First-principles data

Q: What does r2SCAN give for heavily phosphorus-doped GaAs (F-43m, 1.4×10²¹ dopant atoms/cm³ on 6.25% of the arsenic sites) (periodic array of neutral dopants, at the undoped r2SCAN lattice, no spin-orbit coupling) (remark: not checked against measurements)?
A: The theoretical forbidden energy gap of the dopant-free host is 0.925 eV and the theoretical energy gap between the highest occupied and lowest unoccupied bands of the doped cell on the k-point mesh is 0.947 eV.

Q: What does r2SCAN give for Sc-doped GaP (F-43m, 7.7×10²⁰ cm⁻³, 3.12% of Ga sites substituted) (periodic array of neutral dopants, at the undoped r2SCAN lattice, no spin-orbit coupling) (remark: not checked against measurements)?
A: The theoretical forbidden energy gap of the dopant-free host is 1.850 eV and the theoretical energy gap between the highest occupied and lowest unoccupied bands of the doped cell on the k-point mesh is 1.787 eV.

Task: estimate the HSE06 on r2SCAN geometries result for heavily hafnium-doped GaAs (F-43m, 1.4×10²¹ dopant atoms/cm³ on 6.25% of the gallium sites) (periodic array of neutral dopants, at the undoped r2SCAN lattice, no spin-orbit coupling) (remark: not checked against measurements).
Answer: theoretical forbidden energy gap of the dopant-free host 1.300 eV and theoretical bandgap shift upon doping, measured between the host-like band edges 0.339 eV

Task: estimate the HSE06 on r2SCAN geometries result for tantalum-doped cubic SrTiO$_{3}$ (space group Pm-3m), 12.5% Ti-site substitution, 2.1×10²¹ cm⁻³ (periodic array of neutral dopants, at the undoped r2SCAN lattice, no spin-orbit coupling) (remark: not checked against measurements).
Answer: theoretical forbidden energy gap of the dopant-free host 3.307 eV

Task: estimate the r2SCAN result for InGaZnO4 (R3m) with As on 11.1% of the Ga sites (1.4×10²¹ cm⁻³) (crystal with Ga and Zn in separate layers, periodic array of neutral dopants, at the undoped r2SCAN lattice, site symmetry m, no spin-orbit coupling) (remark: not checked against measurements).
Answer: theoretical forbidden energy gap of the dopant-free host 1.749 eV

Q: What does TASK on r2SCAN geometries give for MgZnO$_{2}$ (Pmc2₁) with 3.12% Sn on the Mg site, 6.6×10²⁰ Sn atoms/cm³ (ordered alloy, periodic array of neutral dopants, at the undoped r2SCAN lattice, no spin-orbit coupling) (remark: not checked against measurements)?
A: The theoretical forbidden energy gap of the dopant-free host is 3.782 eV.

Task: estimate the TASK on r2SCAN+rVV10 geometries result for vanadium-doped 2H-MoS$_{2}$ (P63/mmc) at a doping level of 5.8×10²⁰ atoms/cm³ (3.12% Mo-site substitution) (bulk layered crystal, periodic array of neutral dopants, at the undoped r2SCAN+rVV10 lattice, no spin-orbit coupling) (remark: not checked against measurements; the band edge that is followed isn't the host's outermost in this method).
Answer: theoretical forbidden energy gap of the dopant-free host 1.225 eV

Task: estimate the r2SCAN result for GaN:Pb (P63mc, [Pb] = 2.7×10²¹ cm⁻³, 6.25% of Ga sites) (periodic array of neutral dopants, at the undoped r2SCAN lattice, no spin-orbit coupling) (remark: not checked against measurements).
Answer: theoretical forbidden energy gap of the dopant-free host 2.327 eV

Q: What does r2SCAN on r2SCAN+rVV10 geometries give for Te-substituted 2H-WS$_{2}$ (P63/mmc, 1% of S replaced, N_Te = 3.7×10²⁰ cm⁻³) (bulk layered crystal, periodic array of neutral dopants, at the undoped r2SCAN+rVV10 lattice, no spin-orbit coupling) (remark: not checked against measurements)?
A: The theoretical forbidden energy gap of the dopant-free host is 1.149 eV and the theoretical energy gap between the highest occupied and lowest unoccupied bands of the doped cell on the k-point mesh is 1.132 eV.

Task: estimate the r2SCAN on r2SCAN+rVV10 geometries result for HfS$_{2}$, P-3m1 phase, with 2.08% of Hf replaced by Re (3.1 × 10^20 cm^-3) (bulk layered crystal, periodic array of neutral dopants, at the undoped r2SCAN+rVV10 lattice, no spin-orbit coupling) (remark: not checked against measurements).
Answer: theoretical forbidden energy gap of the dopant-free host 1.388 eV and theoretical energy gap between the highest occupied and lowest unoccupied bands of the doped cell on the k-point mesh 1.226 eV

Q: What does TASK on r2SCAN+rVV10 geometries give for 2H-MoS2 (P63/mmc) with I on 6.25% of the S sites (2.3×10²¹ cm⁻³) (bulk layered crystal, periodic array of neutral dopants, at the undoped r2SCAN+rVV10 lattice, no spin-orbit coupling) (remark: not checked against measurements; the band edge that is followed isn't the host's outermost in this method)?
A: The theoretical forbidden energy gap of the dopant-free host is 1.225 eV.

Task: estimate the r2SCAN result for MgZnO$_{2}$ (Pmc2₁) with 3.12% W on the Mg site, 6.6×10²⁰ W atoms/cm³ (ordered alloy, periodic array of neutral dopants, at the undoped r2SCAN lattice, site symmetry m, no spin-orbit coupling) (remark: not checked against measurements).
Answer: theoretical forbidden energy gap of the dopant-free host 2.659 eV

Q: What does LAK on r2SCAN geometries give for C-doped BAs (F-43m, 5.7×10²⁰ cm⁻³, 1.56% of As sites substituted) (periodic array of neutral dopants, at the undoped r2SCAN lattice, no spin-orbit coupling) (remark: not checked against measurements)?
A: The theoretical forbidden energy gap of the dopant-free host is 1.719 eV.

Q: What does LAK on r2SCAN+rVV10 geometries give for Os-substituted 2H-MoS$_{2}$ (P63/mmc, 4.17% of Mo replaced, N_Os = 7.7×10²⁰ cm⁻³) (bulk layered crystal, periodic array of neutral dopants, at the undoped r2SCAN+rVV10 lattice, site symmetry mm2, no spin-orbit coupling) (remark: not checked against measurements)?
A: The theoretical forbidden energy gap of the dopant-free host is 1.080 eV.

Task: estimate the LAK on r2SCAN geometries result for Si-doped GaAlAs$_{2}$ (P-4m2, 3.12% of As sites substituted, 6.8×10²⁰ cm⁻³) (ordered alloy, periodic array of neutral dopants, at the undoped r2SCAN lattice, no spin-orbit coupling) (remark: not checked against measurements).
Answer: theoretical forbidden energy gap of the dopant-free host 1.811 eV

Task: estimate the TASK on r2SCAN geometries result for heavily arsenic-doped InP (F-43m, 1.2×10²¹ dopant atoms/cm³ on 6.25% of the phosphorus sites) (periodic array of neutral dopants, at the undoped r2SCAN+rVV10 lattice, no spin-orbit coupling) (remark: not checked against measurements).
Answer: theoretical forbidden energy gap of the dopant-free host 1.814 eV and theoretical energy gap between the highest occupied and lowest unoccupied bands of the doped cell on the k-point mesh 1.774 eV

Q: What does LAK on r2SCAN geometries give for Sn-doped AlAs (F-43m, 6.8×10²⁰ cm⁻³, 3.12% of Al sites substituted) (periodic array of neutral dopants, at the undoped r2SCAN lattice, no spin-orbit coupling) (remark: not checked against measurements)?
A: The theoretical forbidden energy gap of the dopant-free host is 2.167 eV.

Task: estimate the TASK on r2SCAN geometries result for Tl-doped Si$_{3}$Ge (P-4m2, 3.12% of Ge sites substituted, 3.8×10²⁰ cm⁻³) (ordered alloy, periodic array of neutral dopants, at the undoped r2SCAN lattice, no spin-orbit coupling) (remark: not checked against measurements).
Answer: theoretical forbidden energy gap of the dopant-free host 0.757 eV

Task: estimate the LAK on r2SCAN geometries result for ZnO (P63mc) with Ca on 1.39% of the Zn sites (5.9×10²⁰ cm⁻³) (periodic array of neutral dopants, at the undoped r2SCAN lattice, no spin-orbit coupling) (remark: not checked against measurements).
Answer: theoretical forbidden energy gap of the dopant-free host 1.463 eV and theoretical energy gap between the highest occupied and lowest unoccupied bands of the doped cell on the k-point mesh 1.505 eV

Task: estimate the r2SCAN result for carbon-doped cubic BN (space group F-43m), 6.25% B-site substitution, 5.3×10²¹ cm⁻³ (periodic array of neutral dopants, at the undoped r2SCAN lattice, site symmetry 3m, no spin-orbit coupling) (remark: not checked against measurements).
Answer: theoretical forbidden energy gap of the dopant-free host 4.990 eV and theoretical energy gap between the highest occupied and lowest unoccupied bands of the doped cell on the k-point mesh 0.681 eV

Q: What does HSE06 on r2SCAN geometries give for MgZnO2 (Pmc21) with Ge on 12.5% of the Zn sites (2.6×10²¹ cm⁻³) (ordered alloy, periodic array of neutral dopants, at the undoped r2SCAN lattice, site symmetry m, no spin-orbit coupling) (remark: not checked against measurements)?
A: The theoretical forbidden energy gap of the dopant-free host is 3.845 eV.

Task: estimate the HSE06 on r2SCAN geometries result for diamond (space group Fd-3m) doped with 0.781 at.% substitutional tellurium on carbon sites (1.4×10²¹ atoms/cm³) (periodic array of neutral dopants, at the undoped r2SCAN lattice, site symmetry 3m, no spin-orbit coupling) (remark: not checked against measurements).
Answer: theoretical forbidden energy gap of the dopant-free host 5.295 eV

Q: What does TASK on r2SCAN geometries give for GaAlAs$_{2}$:Si (P-4m2, 6.25% of As sites, [Si] = 1.4×10²¹ cm⁻³) (ordered alloy, periodic array of neutral dopants, at the undoped r2SCAN lattice, no spin-orbit coupling) (remark: not checked against measurements)?
A: The theoretical forbidden energy gap of the dopant-free host is 1.993 eV.

Task: estimate the HSE06 on r2SCAN geometries result for Si (Fd-3m) with Se on 3.12% of the Si sites (1.5×10²¹ cm⁻³) (periodic array of neutral dopants, at the undoped r2SCAN lattice, no spin-orbit coupling) (remark: not checked against measurements).
Answer: theoretical forbidden energy gap of the dopant-free host 1.142 eV